Crystal & Space group & System & experiment & Theory & Remark & Magnetic moment [μB/atom] \\
\hline
rock-salt chromium nitride & - & under uniaxial strain of -3% in the [111] direction & - & PBEsol & not the ground state & 0.9 \\
Ba₂SnRuO₆ & Fm3̄m & - & - & HSE06 & - & 0.2 \\
Heusler MnCo₂Ge & - & - & saturation moment per atom 1.27 μB (magnetisation measurement) & r2SCAN & - & 1.3 \\
VPtSe₄ & C2/m & under biaxial strain of +1.2% in the (100) plane & - & PBE+D3(BJ) & - & 0.2 \\